DFT results

Q: What does harmonic transition-state theory on rev-vdW-DF2 give for the surface reaction cyclo[C(CH2CH3)CH2CH2CH2CH](ads) → cyclo[C(CH2CH3)CH2CH2CHCH](ads) + H(ads) on CoSi2(110) with mixed Co/Si termination (remark: this method missed its lab check on barriers)?
A: The log₁₀ of the forward rate constant kf (s⁻¹) at 200 °C is 6.3, the log₁₀ of the forward rate constant kf (s⁻¹) at 300 °C is 7.5, the log₁₀ of the forward rate constant kf (s⁻¹) at 400 °C is 8.3, the log10 of the reverse rate coefficient in s⁻¹ per surface site at 300 °C, for unit coverages of the reacting species is 9.4 and the log10 of the reactive sticking coefficient at 300 °C is -1.0.

Q: What does harmonic transition-state theory on rev-vdW-DF2 give for H* release from Mo((CH3)3CN)2(N(CH3)2)2* to form Mo(CH3C(CH2)(CH3)N)((CH3)3CN)(N(CH3)2)2* on Mo(110) bearing a coadsorbed Al layer of 14.3 atoms per nm² (1.75 nm² cell) (remark: this method missed its lab check on clean surfaces' barriers; may be too fast, as any rise to the separated fragments isn't counted)?
A: The log₁₀ of the forward rate constant kf (s⁻¹) at 200 °C is 1.4, the log₁₀ of the forward rate constant kf (s⁻¹) at 300 °C is 3.3, the log₁₀ of the forward rate constant kf (s⁻¹) at 400 °C is 4.6 and the log10 of the reactive sticking coefficient at 300 °C is -3.1.

Q: What does harmonic transition-state theory on optB88-vdW//rev-vdW-DF2 give for RhF6* + B* → RhF5* + BF* over Rh(111) at an B precoverage of 23.8 per nm² (1.01 nm² cell) (remark: the same calculation in rev-vdW-DF2 missed its lab check on clean surfaces' barriers; the surface itself rearranges; the layer rearranges into a lower form than its reference; an adsorbed state may be short-lived; the layer has a lower arrangement that the search missed; the barrier may be too high, as the path starts above the reactants' lowest state; only an estimate, as no saddle converged; may be too fast, as any rise to the separated fragments isn't counted; further bonds break past the saddle)?
A: The log₁₀(k1/s⁻¹), forward step, per site with θ = 1 for each adsorbed reactant, T = 200 °C is -6.7, the log₁₀(k1/s⁻¹), forward step, per site with θ = 1 for each adsorbed reactant, T = 300 °C is -3.2 and the log₁₀(k1/s⁻¹), forward step, per site with θ = 1 for each adsorbed reactant, T = 400 °C is -0.7.

Q: What does harmonic transition-state theory on optB88-vdW//rev-vdW-DF2 give for the bond scission of adsorbed Mo(CO)6 that gives Mo(CO)5* and CO* on the Si-terminated (110) surface of Mo5Si3 (remark: the same calculation in rev-vdW-DF2 missed its lab check on barriers)?
A: The log₁₀ of the forward rate constant kf (s⁻¹) at 200 °C is 6.1, the log₁₀ of the forward rate constant kf (s⁻¹) at 300 °C is 7.1, the log₁₀ of the forward rate constant kf (s⁻¹) at 400 °C is 7.8 and the log10 of the reactive sticking coefficient at 300 °C is -5.3.

Task: estimate the harmonic transition-state theory on optB88-vdW//rev-vdW-DF2 result for the reaction CH3CH2I* → CH3CHI* + H* on Ir(111) precovered with 1.9 (MeCp) per nm² (1.61 nm² cell) (remark: the same calculation in rev-vdW-DF2 missed its lab check on clean surfaces' barriers; the barrier may be too high, as the path starts above the reactants' lowest state).
Answer: log₁₀ of the forward rate constant kf (s⁻¹) at 200 °C 1.3, log₁₀ of the forward rate constant kf (s⁻¹) at 300 °C 3.2, log₁₀ of the forward rate constant kf (s⁻¹) at 400 °C 4.6 and log10 of the reverse rate coefficient in s⁻¹ per surface site at 300 °C, for unit coverages of the reacting species 2.2

Q: What does harmonic transition-state theory on rev-vdW-DF2 give for the reaction of adsorbed WBr5 with adsorbed AlH2 to form adsorbed WBr4 and AlH2Br on W(110) (remark: this method missed its lab check on barriers; the path may rise further; a much lower path may exist; only an estimate, as no saddle converged; further bonds break past the saddle)?
A: The log₁₀(k1/s⁻¹), forward step, per site with θ = 1 for each adsorbed reactant, T = 200 °C is -26.4, the log₁₀(k1/s⁻¹), forward step, per site with θ = 1 for each adsorbed reactant, T = 300 °C is -19.5, the log₁₀(k1/s⁻¹), forward step, per site with θ = 1 for each adsorbed reactant, T = 400 °C is -14.7 and the log10 of the reverse rate coefficient in s⁻¹ per surface site at 300 °C, for unit coverages of the reacting species is -27.8.

Q: What does harmonic transition-state theory on RPBE//rev-vdW-DF2 give for Si2H6* + F* → SiH3SiH2* + HF* on Si-terminated C54-TiSi2(111) at a precoverage of 15.4 F/nm² (1.36 nm² cell) (remark: the surface itself rearranges; the layer rearranges into a lower form than its reference; it may split as it lands; an adsorbed state may be short-lived; the layer has a lower arrangement that the search missed; may include a further rebuilding of the surface)?
A: The log₁₀(k1/s⁻¹), forward step, per site with θ = 1 for each adsorbed reactant, T = 200 °C is -18.0, the log₁₀(k1/s⁻¹), forward step, per site with θ = 1 for each adsorbed reactant, T = 300 °C is -12.9 and the log₁₀(k1/s⁻¹), forward step, per site with θ = 1 for each adsorbed reactant, T = 400 °C is -9.3.

Task: estimate the harmonic transition-state theory on optB88-vdW//rev-vdW-DF2 result for the step CH3OH* → CH3O* + H* on COD-precovered Ru(0001) (1.3 COD/nm²) (1.59 nm² cell, cod: 1,5-cyclooctadiene) (remark: the same calculation in rev-vdW-DF2 missed its lab check on clean surfaces' barriers).
Answer: log₁₀ of the forward rate constant kf (s⁻¹) at 200 °C 7.7, log₁₀ of the forward rate constant kf (s⁻¹) at 300 °C 8.6, log₁₀ of the forward rate constant kf (s⁻¹) at 400 °C 9.2 and log10 of the reverse rate coefficient in s⁻¹ per surface site at 300 °C, for unit coverages of the reacting species 2.6

Task: estimate the harmonic transition-state theory on rev-vdW-DF2 result for dissociation of adsorbed RuCl2(CO)3 into RuCl(CO)3* and Cl* on Al-terminated RuAl(100) bearing 5.6 CH3 per nm² (1.07 nm² cell) (remark: this method missed its lab check on clean surfaces' barriers; the layer rearranges into a higher form than its reference, and a lower one may exist; may be too fast, as any rise to the separated fragments isn't counted).
Answer: log₁₀ of the forward rate constant kf (s⁻¹) at 200 °C 7.5, log₁₀ of the forward rate constant kf (s⁻¹) at 300 °C 8.4 and log₁₀ of the forward rate constant kf (s⁻¹) at 400 °C 9.0

Task: estimate the harmonic transition-state theory on r2SCAN+rVV10//rev-vdW-DF2 result for the step SiHCH3* → CH3* + SiH* on the tetragonal polymorph of MoSi2, (110) facet, Mo/Si-terminated (remark: the same calculation in rev-vdW-DF2 missed its lab check on barriers).
Answer: log₁₀ of the forward rate constant kf (s⁻¹) at 200 °C 1.0, log₁₀ of the forward rate constant kf (s⁻¹) at 300 °C 3.0, log₁₀ of the forward rate constant kf (s⁻¹) at 400 °C 4.4 and log10 of the reverse rate coefficient in s⁻¹ per surface site at 300 °C, for unit coverages of the reacting species 8.9

Task: estimate the harmonic transition-state theory on r2SCAN+rVV10//rev-vdW-DF2 result for the reaction Al(dmap)I* → AlI* + dmap* on Al-terminated NiAl(100) (dmap: 1-dimethylamino-2-propoxide) (remark: the same calculation in rev-vdW-DF2 missed its lab check on barriers; the barrier may be far too high, as the path may not begin at the reactant's lowest pose; DFT didn't follow the whole path).
Answer: log₁₀ of the forward rate constant kf (s⁻¹) at 200 °C 3.4, log₁₀ of the forward rate constant kf (s⁻¹) at 300 °C 5.0, log₁₀ of the forward rate constant kf (s⁻¹) at 400 °C 6.1 and log10 of the reverse rate coefficient in s⁻¹ per surface site at 300 °C, for unit coverages of the reacting species 3.3

Task: estimate the harmonic transition-state theory on optB88-vdW//rev-vdW-DF2 result for the reaction SiH3N(CH3)2* → N(CH3)2* + SiH3* on Si-terminated MnP-type RhSi(011) (axes b < a < c) precovered with 12.6 Si per nm² (1.58 nm² cell) (remark: the same calculation in rev-vdW-DF2 missed its lab check on clean surfaces' barriers; the surface itself rearranges; the search may have missed a lower arrangement of the layer; DFT didn't follow the whole path).
Answer: log₁₀ of the forward rate constant kf (s⁻¹) at 200 °C 8.8, log₁₀ of the forward rate constant kf (s⁻¹) at 300 °C 9.4, log₁₀ of the forward rate constant kf (s⁻¹) at 400 °C 9.9, log10 of the reverse rate coefficient in s⁻¹ per surface site at 300 °C, for unit coverages of the reacting species 3.7 and log10 of the reactive sticking coefficient at 300 °C -1.6

Task: estimate the harmonic transition-state theory on rev-vdW-DF2 result for adsorbed AlH(CH3)2Cl → adsorbed AlH(CH3)2 + adsorbed Cl on θ-CuAl2(101) with Al/Cu termination (remark: this method missed its lab check on barriers; a bond is so stretched that an adsorbate may be little more than its pieces).
Answer: log₁₀ of the forward rate constant kf (s⁻¹) at 200 °C 9.7, log₁₀ of the forward rate constant kf (s⁻¹) at 300 °C 10.2 and log₁₀ of the forward rate constant kf (s⁻¹) at 400 °C 10.6

Task: estimate the harmonic transition-state theory on RPBE//rev-vdW-DF2 result for SiBr3CH3* dissociation into SiBr3* + CH3* on the silicon-terminated (210) surface of HfSi (b < c < a setting) (remark: the path may rise further; only an estimate, as no saddle converged; further bonds break past the saddle).
Answer: log₁₀ of the forward rate constant kf (s⁻¹) at 200 °C 11.7, log₁₀ of the forward rate constant kf (s⁻¹) at 300 °C 11.8, log₁₀ of the forward rate constant kf (s⁻¹) at 400 °C 11.8, log10 of the reverse rate coefficient in s⁻¹ per surface site at 300 °C, for unit coverages of the reacting species 9.0 and log10 of the reactive sticking coefficient at 300 °C -6.2

Task: estimate the harmonic transition-state theory on optB88-vdW//rev-vdW-DF2 result for the Si2H6* → 2 SiH3* reaction on the mixed cobalt/silicon-terminated CoSi(100) carrying 4.3 PF3 nm⁻² (1.17 nm² cell) (remark: the same calculation in rev-vdW-DF2 missed its lab check on clean surfaces' barriers; the barrier may be too high, as the path starts above the reactants' lowest state; a lower path, on which other bonds change too, may exist).
Answer: log₁₀ of the forward rate constant kf (s⁻¹) at 200 °C -10.6, log₁₀ of the forward rate constant kf (s⁻¹) at 300 °C -6.8, log₁₀ of the forward rate constant kf (s⁻¹) at 400 °C -4.2, log10 of the reverse rate coefficient in s⁻¹ per surface site at 300 °C, for unit coverages of the reacting species -9.3 and log10(sr) at 300 °C, with sr the reactive sticking coefficient without blocking by the layer -13.6

Task: estimate the harmonic transition-state theory on RPBE//rev-vdW-DF2 result for surface decomposition of CH3NH2* to CH2NH2* + H* on the Al termination of Ni2Al3(10-11).
Answer: log₁₀ of the forward rate constant kf (s⁻¹) at 200 °C -2.3, log₁₀ of the forward rate constant kf (s⁻¹) at 300 °C 0.2, log₁₀ of the forward rate constant kf (s⁻¹) at 400 °C 2.0, log10 of the reverse rate coefficient in s⁻¹ per surface site at 300 °C, for unit coverages of the reacting species -3.2 and log10 of the reactive sticking coefficient at 300 °C -9.9